Simulation summary

We ran HSE06+D3 on CuS₃Sb (space group R3̄) and found that its net magnetic moment μ is 0.00 μB per atom.